{"formula": "gas-phase dissociation ZrF3(NMe2)⁺ → ZrF3 + NMe2⁺", "xc": "ωB97M-V//ωB97X-D3(BJ)", "remark": "not checked against measurements; a ground state's spin is unsure; the ion is taken intact, though it has a lower isomer", "ΔE_diss(0 K) [eV]": 4.21}